Calculated properties

According to AM05, orthorhombic Cu<sub>2</sub>Au (Immm) has a N(E) within ~0.2 eV of E<sub>F</sub> of 0.280 states/eV per atom and a Fermi-surface average of v<sub>F</sub> of 9.834 10⁵ m/s.